Computed values

When a surface Ru atom (bonded to 6 Al and 4 Ru, and to 3 C of the adsorbate; 0.1 Å above the adsorbate-free surface's top heavy atom) beside reacted hexafluorobutadiene (split into 3 × F (on Al and Ru) and C4F3 (on Al and Ru)) on RuAl(110) (clean surface) (θ = 1.00 nm⁻²) is calculated with RPBE ΔSCF on r2SCAN+rVV10 geometries (remark: its lab check passed, but had no case like this; other products may be lower), the XPS chemical shift of Ru 3d5/2 from the substrate component is 0.83 eV.